Simulation summary

Q: What does LDA give for AlIn5Ga6O18 (aluminum indium gallium oxide) (space group #1) (remark: doubtful: it includes the strain energy of another functional's geometry)?
A: The energy of mixing from InGaO3 and AlGaO3 in the P61 structure is 8.711 meV/atom.

Task: estimate the r²SCAN result for Ca2AlSi (space group Amm2).
Answer: energy of formation -0.47 eV/atom

Q: What does LDA give for a neutral vacancy on the W sublattice (site 3 of 4) in Ta-Nb-W compound Ta2NbW4 (space group #8) (relative to the pure elements, supercell of 28 atoms) (remark: doubtful: it includes the strain energy of another functional's geometry)?
A: The defect formation energy is 4.36 eV.

Task: estimate the HISS result for the (001) surface of Mg-Pt-Ag compound Mg6Pt5Ag (space group #10) (slab thickness = 20.5 Å).
Answer: work function 4.33 eV